Calculated properties

Crystal  Theory  Remark  Core-level Al 2p3/2 binding energy (interior line, about 3 Å deep, from the vacuum level, calibrated to one measured line) [eV]
fluorinated α-Al2O3(0001), with 15.3 bridging F per nm²  PBEsol ΔSCF on r2SCAN+rVV10 geometries  its lab check passed, but had no case like this; its calibration, in a metal, may not carry over  81.02